Crystal & System & Theory & Remark & avg. effective CN of Ti & Average Ti–ligand distance in the first coordination shell [Å] & ⟨q$_{Bader}$⟩ of Ti [e] & Mean bond-vector change far from the dopant atoms [Å] \\
\hline
a free-standing (001) film of 6 cation layers cut from antipolar orthorhombic (Pbca) HfO2 & indexed on a 10.0 × 5.2 × 5.0 Å cell, bare, doped with 1 Ti for Hf per 52 Å² cell, dopants in the middle layers & r2SCAN+rVV10 & not checked against measurements & 5.6 & 2.006 & 2.33 & 0.01 \\